Simulation summary

CH$_{3}$OH* → CH$_{2}$OH* + H* on Ru(10$\bar{1}$5) with 1.2 chd per nm² (1.69 nm² cell, chd: 1,3-cyclohexadiene) was studied in r2SCAN+rVV10//rev-vdW-DF2 (remark: the same calculation in rev-vdW-DF2 missed its lab check on clean surfaces' barriers; the clean surface's cell may differ in width), where its change in apparent activation energy relative to the clean surface, both measured from the gas phase equals 0.32 eV. the reaction Rh(EtCp)(cod)* → Rh(cod)* + (EtCp)* on Rh(211) precovered with 7.9 NH per nm² (1.78 nm² cell, cod: 1,5-cyclooctadiene) was studied in optB88-vdW//rev-vdW-DF2 (remark: the same calculation in rev-vdW-DF2 missed its lab check on clean surfaces' barriers; the clean surface was searched harder than the layer; only an estimate, as no saddle converged; it binds differently on the clean surface), where its change in apparent activation energy relative to the clean surface, both measured from the gas phase equals 2.62 eV. the reaction SiH(CH$_{3}$)$_{3}$* → Si(CH$_{3}$)$_{3}$* + H* on Ir(111) precovered with 1.9 hfac per nm² (1.61 nm² cell, hfac: hexafluoroacetylacetonate) was studied in rev-vdW-DF2 (remark: this method missed its lab check on clean surfaces' barriers; the clean surface's value is doubtful; the clean surface's cell may differ in width), where its change in apparent activation energy relative to the clean surface, both measured from the gas phase equals -0.30 eV. the reaction chd* → cyclo[CH2CHCHCHCHCH]* + H* on Mo(110) precovered with 2.3 acac per nm² (1.75 nm² cell, acac: acetylacetonate, chd: 1,3-cyclohexadiene) was studied in rev-vdW-DF2 (remark: this method missed its lab check on clean surfaces' barriers; the layer has a lower arrangement that the search missed; the clean surface's cell may differ in width), where its change in apparent activation energy relative to the clean surface, both measured from the gas phase equals 1.16 eV. the reaction SiH3Cl* → SiH2Cl* + H* on Si-terminated TaSi2(10-12) precovered with 6.5 I per nm² (1.53 nm² cell) was studied in r2SCAN+rVV10//rev-vdW-DF2 (remark: the same calculation in rev-vdW-DF2 missed its lab check on clean surfaces' barriers; the barrier may be far too high, as the path may not begin at the reactant's lowest pose; the surface itself rearranges; the layer rearranges into a higher form than its reference, and a lower one may exist; the search may have missed a lower arrangement of the layer; getting through the layer probably has a higher barrier; it binds differently on the clean surface; the top lies below the separated reactants or products), where its change in apparent activation energy relative to the clean surface, both measured from the gas phase equals 1.60 eV. MoI$_{4}$(ads) → MoI$_{3}$(ads) + I(ads) on Mo$_{3}$Si(110) (Si termination, Cl precoverage 7.4 nm⁻²) (surface cell area 1.35 nm²) was studied in r2SCAN+rVV10//rev-vdW-DF2 (remark: the same calculation in rev-vdW-DF2 missed its lab check on clean surfaces' barriers; the layer rearranges into a higher form than its reference, and a lower one may exist; it binds differently on the clean surface), where its change in apparent activation energy relative to the clean surface, both measured from the gas phase equals 2.69 eV. Within optB88-vdW//rev-vdW-DF2, the reaction TiCpCl3* → Ti(cyclo[CCHCHCHCH])Cl3* + H* on Si-terminated C54-TiSi2(111) precovered with 17.6 Ti per nm² (surface cell area 1.36 nm²) (remark: the same calculation in rev-vdW-DF2 missed its lab check on clean surfaces' barriers; only an estimate, as no saddle converged; it binds differently on the clean surface; further bonds break past the saddle) is found to have a change in apparent activation energy relative to the clean surface, both measured from the gas phase of -4.41 eV. Within r2SCAN+rVV10//rev-vdW-DF2, SiH$_{3}$Cl* → SiH$_{2}$Cl* + H* on Si-precovered Co/Si-terminated CoSi(100) (13.7 Si/nm²) (surface cell area 1.17 nm²) (remark: the same calculation in rev-vdW-DF2 missed its lab check on clean surfaces' barriers; the slab's lower magnetic state isn't used; it binds differently on the clean surface) is found to have a change in apparent activation energy relative to the clean surface, both measured from the gas phase of 1.54 eV. the reaction Al(CH3)2Cl* → Al(CH3)Cl* + CH3* on Al/Ni-terminated NiAl(110) precovered with 1.2 iPr-amd per nm² (1.64 nm² cell, iPr-amd: N,N'-diisopropylacetamidinate) was studied in r2SCAN+rVV10//rev-vdW-DF2 (remark: the same calculation in rev-vdW-DF2 missed its lab check on clean surfaces' barriers; the barrier may be too high, as the path starts above the reactants' lowest state; the saddle has no imaginary mode on a rigid slab; the clean surface's cell may differ in width), where its change in apparent activation energy relative to the clean surface, both measured from the gas phase equals 0.19 eV. SiHCl$_{3}$* → SiHCl$_{2}$* + Cl* on Si-terminated tetragonal WSi$_{2}$(112) with 14.5 preadsorbed Si atoms/nm² (surface cell area 1.24 nm²) was studied in r2SCAN+rVV10//rev-vdW-DF2 (remark: the same calculation in rev-vdW-DF2 missed its lab check on clean surfaces' barriers; the search may have missed a lower arrangement of the layer; the saddle is mainly another motion than the bond's breaking; it binds differently on the clean surface), where its change in apparent activation energy relative to the clean surface, both measured from the gas phase equals -0.21 eV. CoCl$_{2}$* → CoCl* + Cl* on Co-precovered Al/Co-terminated CoAl(110) (17.6 Co/nm²) (surface cell area 0.91 nm²) was studied in RPBE//rev-vdW-DF2 (remark: the barrier may be too high, as the path starts above the reactants' lowest state; may include the slab's own magnetism; the clean surface's value is doubtful), where its change in apparent activation energy relative to the clean surface, both measured from the gas phase equals 0.00 eV. the surface step H$_{2}$* → 2 H* over mixed Al/Sc-terminated Al$_{3}$Sc(111) carrying 8.6 CH$_{3}$ per nm² (surface cell area 1.16 nm²) was studied in rev-vdW-DF2 (remark: this method missed its lab check on clean surfaces' barriers; it binds differently on the clean surface), where its change in apparent activation energy relative to the clean surface, both measured from the gas phase equals 0.36 eV. Within RPBE//rev-vdW-DF2, the reaction Ni(CH2CHCH2)(Cp)* → Ni(CH2CCH2)(Cp)* + H* on Si-terminated NiSi2(111) precovered with 5.2 CH3 per nm² (surface cell area 1.15 nm²) (remark: DFT didn't follow the whole path; the clean surface's value is doubtful) is found to have a change in apparent activation energy relative to the clean surface, both measured from the gas phase of 2.78 eV.